formula; system; functional; Cu charge in Knizia's intrinsic atomic orbital scheme [e]; mean intrinsic atomic orbital charge per acetate ligand [e]; average IAO charge per water ligand [e]; IAO charge on the most positive H [e]; net spin population (α − β) on Cu
aqueous [Cu(C₂H₃O₂)₃(H₂O)₂]⁻ ion; "square pyramidal, doublet, ligand bound by 3 carboxyl O; ligand, in any protonation state: acetate"; ωB97M-V/SMD//B3LYP-D4 with no outer waters; 1.39; -0.75; -0.07; 0.409; 0.75